Simulation summary

PBEsol predicts that Ba9 Se2 Te1 [C2/m] has an average distance between Se and its 6 nearest neighbours of 3.224 Å and an average distance between Te and its 6 nearest neighbours of 3.367 Å. r2SCAN gives Sb1 Se5 [P2/m] an average distance between Se and its 6 nearest neighbours of 2.997 Å. HSE06 predicts that Pb4Se3Te [C2/m] has an average distance between Se and its 6 nearest neighbours of 3.103 Å.